We ran r2SCAN+rVV10 on Cs3RuO4 (space group Imm2) and found that its calculated smallest direct gap is 0.64 eV.
When MgAsN (space group Pnma) is calculated with DFT (r2SCAN), the magnetic moment per atom is 0.00 μ_B/atom.
We ran r2SCAN+U on SrMoF6 (space group Fm-3m) and found that its volume per atom is 21.0 A^3/atom.
We ran DFT (r2SCAN) on Ti6IrGe (space group F4_132) and found that its volume per atom is 15.8 A^3/atom.